Calculated properties

At the r2SCAN level, monoclinic Ti6CoCu5 (C2/m) shows a magnetic moment per atom of 0.52 Bohr magnetons per atom. At the HSE06 level, L12 Ni3Fe(311) surface (Pm-3m) (4.2 Å thick layer) (remark: doubtful: the run may have ended in a false, metastable or unconverged electronic or spin state) shows a magnetic moment per atom of 1.47 Bohr magnetons per atom.